We ran DD-r²SCAN on the C–Si complex (CO–SiHf) in monoclinic HfO2 (on the O site with 4 Hf neighbours at a mean 2.20 Å, net spin 1 μB at charge -1 and 0 μB at charge -2) (remark: one charge is never the lowest (negative U); the host also self-traps holes; from an extrapolated curve; such barriers missed their lab check, and real ones can be far lower) and found that its classical hole-capture energy barrier from the crossing of the configuration-coordinate curves, initial charge -2 is 2.01 eV.
We ran DFT-HSE06 on a pair made of Sc incorporated on the Si sublattice and vanadium incorporated on the Si sublattice in 4H-SiC (on the quasi-cubic site of Si and the quasi-cubic site of Si, net spin 0 μB at charge 0 and 1 μB at charge -1, in a metastable form at charge 0) (remark: such barriers missed their lab check, and real ones can be far lower) and found that its classical barrier for electron capture at charge state 0 (configuration-coordinate diagram) is 1.06 eV, its electron capture barrier from Marcus theory (initial charge state 0) is 1.01 eV, its classical hole-capture energy barrier from the crossing of the configuration-coordinate curves, initial charge -1 is 1.15 eV and its Marcus barrier for hole capture in charge state -1 is 1.04 eV.
When the Ca–vacancy complex (CaGa–VGa) in monoclinic Ga2O3 (on the Ga site with 4 O neighbours at a mean 1.84 Å and the Ga site with 6 O neighbours at a mean 2.00 Å, net spin 1 μB at charge -1 and 0 μB at charge -2) is calculated with DFT-HSE06 (remark: one charge is never the lowest (negative U); the carrier changes its orbital on the way; such barriers missed their lab check, and real ones can be far lower), the classical barrier for electron capture at charge state -1 (configuration-coordinate diagram) is 0.00 eV and the electron capture barrier from Marcus theory (initial charge state -1) is 0.00 eV.
When the Pt–Te complex (PtSi–TeSi) in c-Si (net spin 1 μB at charge +1 and 0 μB at charge 0) is calculated with HISS (remark: the spin is unsure; from an extrapolated curve; such barriers missed their lab check, and real ones can be far lower), the classical hole-capture energy barrier from the crossing of the configuration-coordinate curves, initial charge 0 is 0.48 eV.